Computed values

Si-Ge bond breaking by F⁻(aq) in SiGe modeled as a Si(GeH$_3$)(OH)$_2$-GeH$_3$ cluster, 2 further explicit waters, etchant at 1 mol/L, associative path by r2SCAN-D4/SMD//B3LYP-D4 (remark: this method missed its lab check; ωB97M-V's barriers for Ge and SiGe are far above those from measured etch rates) → ΔG‡(25 °C, largest rise from reactants or any earlier minimum) 24.5 kJ/mol, log10(k$_{Eyring}$/s⁻¹) per bond at 25 °C with 1 mol/L etchant 8.5
gas-phase proton-transfer reaction Al(CH$_3$O)(CH$_3$)$_2$ + CH$_3$OH → Al(CH$_3$O)$_2$(CH$_3$) + CH$_4$ by ωB97X-D3(BJ) → length of the newly formed Al–O bond in the first product 1.70 Å, Mayer bond order of the new Al-O bond in the first product 1.14, q_Al (Hirshfeld, product 1) 0.66 e, r_H–C (new bond in product 2) 1.10 Å, MBO of the newly formed H–C bond in product 2 1.00
amorphous La2O3, reaction La-O + NH3 → La-NH2 + H-O of one molecule with one La-O bond, at one 2.36 Å bond picked as typical, with the attacked La bonded to 6 O, and the leaving O to 4 La at angles of 100°, 120° and 133° to the bond by transition-state theory on r2SCAN+rVV10 (remark: not checked against measurements; a learned potential made the glass; other bonds change too; the search is unsure in glasses with a metal; the attacked bond doesn't fully break; a higher saddle may lie on the way; no tunnelling or back reaction) → log10 of the reaction rate per bond in s⁻¹ at 400 °C, in equilibrium with the gas at 1 bar -2.5, log10 of the reaction rate per bond in s⁻¹ at 900 °C, in equilibrium with the gas at 1 bar 0.7
reaction IrCl3* → IrCl2* + Cl* on Si-terminated IrSi(011) (axes b < a < c) precovered with 19.1 Ir per nm², 1.57 nm² cell by r2SCAN+rVV10//rev-vdW-DF2 (remark: the same calculation in rev-vdW-DF2 missed its lab check on clean surfaces' barriers; the surface itself rearranges) → energy of the activated complex relative to the reactant in the gas phase -6.36 eV